[r²SCAN+U+rVV10 and HSE06] NH4VO(PO4)·H2O (P2_1, No. 4) (remark: signs depend on the cell's orientation): piezo coefficient d14 = -0.6 pC/N, piezo coefficient d16 = 19.0 pC/N, piezo coefficient d21 = 2.3 pC/N, piezo coefficient d22 = 1.9 pC/N, piezo coefficient d23 = -0.4 pC/N, piezo coefficient d25 = -1.3 pC/N
[r²SCAN+rVV10] MoMnSe4 (P-6m2, No. 187): average Mn vibrational frequency ω_av = 227 cm⁻¹, average Mo vibrational frequency ω_av = 226 cm⁻¹, average Se vibrational frequency ω_av = 169 cm⁻¹
[r²SCAN+rVV10 and r²SCAN] wurtzite cadmium telluride (P6_3mc, No. 186) (remark: signs depend on the cell's orientation): piezo coefficient d15 = -7.2 pC/N, piezo coefficient d31 = -2.0 pC/N, piezo coefficient d33 = 3.3 pC/N
[r²SCAN with spin–orbit coupling] Mo2Zn3O9 (P2_1/m, No. 11), hole carriers: S at carrier concentration 1e+18 cm⁻³ and T = 600 K = 704 uV/K, S at carrier concentration 1e+19 cm⁻³ and T = 600 K = 506 uV/K, S at carrier concentration 1e+20 cm⁻³ and T = 600 K = 308 uV/K, S at carrier concentration 1e+21 cm⁻³ and T = 600 K = 118 uV/K
[r²SCAN] weberite-type NbPr3O7 (remark: has imaginary modes; without LO-TO splitting): ω_max(Γ) = 823 cm⁻¹
[r²SCAN] GdV6Sn6 (P6/mmm): average on-site harmonic force constant for gadolinium = 117 N/m, average on-site harmonic force constant for vanadium = 137 N/m, average on-site harmonic force constant for tin = 130 N/m
[r²SCAN] Ni2ZrMgSb2 (I-42d, No. 122), temp. 300 K: frequency at 50% cumulative lattice thermal conductivity = 68 cm⁻¹, frequency at 90% cumulative lattice thermal conductivity = 138 cm⁻¹
[r²SCAN] double perovskite strontium zinc tungstate (P2_1/c, No. 14): rms vibrational amplitude of strontium along a single axis at T = 298 K = 0.091 Å, rms vibrational amplitude of zinc along a single axis at T = 298 K = 0.077 Å, rms vibrational amplitude of tungsten along a single axis at T = 298 K = 0.061 Å, rms vibrational amplitude of oxygen along a single axis at T = 298 K = 0.095 Å